Task: estimate the r2SCAN+U result for CaF₆Mn₂ (space group Ccce).
Answer: volume 12.5 Å³/atom

Q: What does r2SCAN+U give for AgMg2NiFe2O4(BO3)2 (space group Pbam)?
A: The volume is 9.9 Å³/atom.